Computed values

The (100) facet of SrPd₂Ge₂ (I4/mmm) (6.6 Å film) was studied in r²SCAN, where its N(E) within ~0.2 eV of E_F equals 0.434 states/eV per atom.
Within revPBE, the (11-20) surface of Zn2PI (R3m) (4.0 Å film) is found to have an electron affinity (EA) of 2.92 eV.